First-principles data

compound; system; method; remark; activation free energy at 25 °C (largest rise from the reactants or any earlier minimum) [kJ mol⁻¹]
water-induced Ge–N bond breaking at an oxidized germanium nitride surface under aqueous conditions (cluster model: GeF₃-NHGe(OH)₃); +3 explicit H2O, pure H2O, associative, not the lowest path found; ωB97M-V/C-PCM//B3LYP-D4; "this method missed its lab check; rough, as a constrained structure stands in for a saddle"; 35.3